Calculated properties

formula & symmetry & method & result \\
\hline
Bi$_2$AsS$_2$ & C2/m, monoclinic & r²SCAN+rVV10 & formation energy per atom -0.30 eV atom⁻¹ \\
Li$_2$MgIn & Fm$\bar{3}$m, cubic & r2SCAN & SC gap 0.025 meV; superconducting London penetration depth 34 nm; superconducting coherence length 6300 nm; renormalized Sommerfeld coefficient γ$_0$(1 + λ$_{ep}$) 3.7 mJ/(K² mol of formula units); DOS at E$_F$ summed over both spin channels 0.29 per eV per atom; ħω_p 6.7 eV \\
NbCoSn & F-43m & r2SCAN & specific heat capacity at constant volume c$_V$ (T = 298 K) 0.255 J g⁻¹ K⁻¹ \\
Ag$_3$CrF$_6$ & R$\bar{3}$c, rhombohedral & r²SCAN+U & maximum phonon frequency 566 cm-1; highest Γ-point LO phonon wavenumber 564 cm-1; arithmetic mean of the phonon frequencies 215 cm-1; equivalent Debye temperature for the first phonon frequency moment 412 K; largest frequency gap in the phonon band structure 98 cm-1; zero-point energy 39.9 meV/atom \\